Calculated properties

zirconium ditelluride in P6₃mc, no. 186 by LDA => mean density of states in a window of roughly ±0.2 eV centred on E_F 0.367 states/eV per atom
Mg5PdIn in P4/mmm by r²SCAN => mean density of states in a window of roughly ±0.2 eV centred on E_F 0.328 states/eV per atom
CoFe in Pnma, no. 62 by GGA-PBEsol => mean density of states in a window of roughly ±0.2 eV centred on E_F 1.117 states/eV per atom, spin polarization near the Fermi level -43.49 %, largest local spin magnetic moment μ_spin 2.576 Bohr magnetons [measured: CoFe (ordered CsCl type, Pm-3m): ordered moment 3.05 μB (for Fe, approximate)]
CGaMo₂ MAX phase, -2.4% uniaxial strain along [0001], other dimensions held by LDA (VWN) => mean density of states in a window of roughly ±0.2 eV centred on E_F 0.558 states/eV per atom
Au2InSn in P4/mmm, on the lattice of Au2AgSn by AM05+SOC => mean density of states in a window of roughly ±0.2 eV centred on E_F 0.405 states/eV per atom
BaCd₆Zn in P4/mmm, no. 123, +1% biaxial strain in the (110) plane by HSE => mean density of states in a window of roughly ±0.2 eV centred on E_F 0.438 states/eV per atom, strain energy E_s 1.195 meV atom⁻¹, mean biaxial stress (tension positive) 0.736 GPa
Pd₃Si₄Y₂Zn in P4̄m2, no. 115, +2% biaxial strain in the (001) plane, other dimensions held by r2SCAN+D3(BJ) => mean density of states in a window of roughly ±0.2 eV centred on E_F 0.283 states/eV per atom, strain energy E_s 11.07 meV atom⁻¹, mean biaxial stress (tension positive) 5.078 GPa
La₂Pd₄Ru₃ in Fmmm, no. 69 by HSE => mean density of states in a window of roughly ±0.2 eV centred on E_F 0.506 states/eV per atom
Ta₄W₅ in I4/mmm, no. 139 by r²SCAN => mean density of states in a window of roughly ±0.2 eV centred on E_F 0.597 states/eV per atom, shear modulus (VRH average) 87.43 GPa, Young's modulus (Voigt–Reuss–Hill average) 236.1 GPa, elastic stiffness constant C11 403.2 GPa, elastic stiffness constant C12 201.4 GPa, elastic stiffness constant C13 181.8 GPa
Ag₂CuIn₂Ni in P3m1, no. 156 by LAK => mean density of states in a window of roughly ±0.2 eV centred on E_F 0.306 states/eV per atom
Fe₇Ga₃ in C2/m, no. 12 by MVS => mean density of states in a window of roughly ±0.2 eV centred on E_F 0.537 states/eV per atom, spin polarization near the Fermi level -40.85 %, largest local spin magnetic moment μ_spin 2.758 Bohr magnetons
fluorite-type CoSi2 in Fm-3m by LDA => mean density of states in a window of roughly ±0.2 eV centred on E_F 0.334 states/eV per atom, mean Fermi speed 7.682 10⁵ m/s, shear modulus (VRH average) 78.15 GPa, Young's modulus (Voigt–Reuss–Hill average) 207.7 GPa, elastic stiffness constant C11 275.7 GPa, elastic stiffness constant C12 165.3 GPa [measured: Young's modulus 160 GPa, C11 225 GPa (single crystal, 298 K, ultrasonic), C12 138 GPa (single crystal, 298 K, ultrasonic)]
Ag₅Cu in Cmmm, no. 65, +3% biaxial strain in the (001) plane, other dimensions held by GGA-PBEsol (remark: doubtful: the k-mesh, or the interpolation on it, may be too coarse) => mean density of states in a window of roughly ±0.2 eV centred on E_F 0.291 states/eV per atom
AgGaSr₂ in R3m, no. 160, on the lattice of Sr2CuGa by r²SCAN => mean density of states in a window of roughly ±0.2 eV centred on E_F 0.843 states/eV per atom, mean Fermi speed 3.274 10⁵ m/s
MoNbSe₄ in Pm, no. 6 by LDA => mean density of states in a window of roughly ±0.2 eV centred on E_F 0.584 states/eV per atom
rock-salt ytterbium arsenide by PBEsol+SOC => mean density of states in a window of roughly ±0.2 eV centred on E_F 0.115 states/eV per atom
Cu₃Pd₅ in P4/mmm, no. 123 by optB88-vdW => mean density of states in a window of roughly ±0.2 eV centred on E_F 1.153 states/eV per atom
Ag₂CuSn in P4/mmm, no. 123 by HSE => mean density of states in a window of roughly ±0.2 eV centred on E_F 0.268 states/eV per atom, mean Fermi speed 12.25 10⁵ m/s
Nb₂PdTe₆ in C2/m, no. 12, -4.5% uniaxial strain along [010] by HSE => mean density of states in a window of roughly ±0.2 eV centred on E_F 0.155 states/eV per atom
Se₃Ta₂ in P2₁/m, no. 11, -1.5% biaxial strain in the (100) plane by GGA-PBEsol => mean density of states in a window of roughly ±0.2 eV centred on E_F 0.355 states/eV per atom, strain energy E_s 5.427 meV atom⁻¹, mean biaxial stress (tension positive) -3.113 GPa
La2OIBr in C2/m by rev-vdW-DF2 => mean density of states in a window of roughly ±0.2 eV centred on E_F 0.993 states/eV per atom
IrPtSr₂ in R3m, no. 160 by revTPSS => mean density of states in a window of roughly ±0.2 eV centred on E_F 0.839 states/eV per atom, mean Fermi speed 2.928 10⁵ m/s
BrClCuO₂Pb₂ in I4mm, no. 107 by GGA-PBEsol => mean density of states in a window of roughly ±0.2 eV centred on E_F 0.161 states/eV per atom
CrTa2CN2 in I4/mmm by GGA-PBEsol => mean density of states in a window of roughly ±0.2 eV centred on E_F 0.377 states/eV per atom, spin polarization near the Fermi level 12.78 %, shear modulus (VRH average) 135.3 GPa, Young's modulus (Voigt–Reuss–Hill average) 349.6 GPa, elastic stiffness constant C11 552.2 GPa, elastic stiffness constant C12 298.9 GPa